Within PET-MAD-S 1.6 (machine-learned potential), ZrTi<sub>2</sub>N<sub>3</sub> (I4/mmm, No. 139) (-2% biaxial strain in the (001) plane) is found to have a lowest zone-centre optic mode frequency (negative when imaginary) of 147.8 cm^-1.
In<sub>2</sub>SbBi (R3m, No. 160) (-1.6% biaxial strain in the (0001) plane) was studied in PBEsol, where its a-axis length equals 4.607 Å, its cell parameter along the c axis equals 23.19 Å, its density ρ equals 6.549 g/cm^3, its mean nearest-neighbor separation equals 2.833 Å, its minimum first-shell distance around Bi equals 2.863 Å and its distance from bismuth to the furthest atom in its first coordination sphere equals 2.901 Å.
Within rev-vdW-DF2, orthorhombic SiSe<sub>2</sub> (+1.5% biaxial strain in the (001) plane) is found to have a CBM effective mass of 0.62 m_e.
Within SevenNet-0 (machine-learned potential), TaCdSe<sub>2</sub> (P-6m2, No. 187) is found to have a shear modulus (VRH average) of 22.01 GPa, a Hill Young's modulus E<sub>H</sub> of 58.20 GPa, a C11 of 96.37 GPa, a C12 of 47.81 GPa, a C13 of 25.91 GPa and a C33 of 100.1 GPa.
Within HSE06, spinel ZnCr<sub>2</sub>S<sub>4</sub> is found to have a calculated VBM–CBM gap of 1.67 eV.
Co10NiCu (P3m1) (-1.6% biaxial strain in the (0001) plane) was studied in MACE-MPA-0 (machine-learned potential), where its E<sub>strain</sub> equals 7.906 meV per atom and its mean in-plane stress (negative in compression) equals -7.583 GPa.
Within PBE, ZrNb<sub>5</sub>N<sub>6</sub> (Cmmm, No. 65) (at 6 GPa) is found to have a N(E) within ~0.4 eV of E<sub>F</sub> of 0.450 states/eV per atom.
W<sub>2</sub>PtGa<sub>5</sub> (P4/mmm, No. 123) (on the lattice of W2PtAl5) was studied in PW91, where its N(E) within ~0.2 eV of E<sub>F</sub> equals 0.611 states/eV per atom.